r2SCAN on HSE06 geometries gives v_{N}-P_{N} in GaN (gallium nitride) (charge 0, spin 1/2, about Cs symmetry, nucleus: Ga with 4 N at 1.94 to 1.95 Å, 3.2 Å from the atom with the most spin, mean of 2 alike) an e²qQ/h for ⁶⁹Ga of -2.58 MHz and a spin-up minus spin-down electron count in the atom's Voronoi cell of 0.006 electrons.